Computed values

tetragonal Ho2HfPt9 (P4/mmm) | DFT (r2SCAN) | bulk modulus 210 GPa
η2-CuAl | DFT-PBEsol | bulk modulus 126 GPa
Fe3Zn (Fm-3m) | DFT (r2SCAN) | bulk modulus 162 GPa
monoclinic Sc2NbCrC3 (C2/m) | DFT (r2SCAN) | bulk modulus 147 GPa
monoclinic ZnAl2Se2S2 (C2) | r²SCAN+rVV10 | bulk modulus 51 GPa
orthorhombic CuGaTeS (I212121) | r²SCAN+rVV10 | bulk modulus 70 GPa
MgZn (Pmma) | DFT (r2SCAN) | bulk modulus 58 GPa
hexagonal Ho5Sb3 (P63/mcm) | DFT (r2SCAN) | bulk modulus 74 GPa
triclinic Ag2HgSnSeS3 (P1) | r²SCAN+rVV10 | bulk modulus 33 GPa
Nb3As (P42/n) | DFT (r2SCAN) | bulk modulus 192 GPa
tetragonal PmAlSi (I41md) | DFT (r2SCAN) | bulk modulus 90 GPa
cubic PrCu4Ag (F-43m) | DFT (r2SCAN) | bulk modulus 109 GPa